Calculated properties

Formula	Symmetry	Theory	Computed minimum direct energy gap [eV]	Computed band-gap energy (incl. SOC) [eV]	Computed min. direct gap (incl. SOC) [eV]
RbMg4Bi2As	P4/mmm	HSE06	1.12	0.61	0.61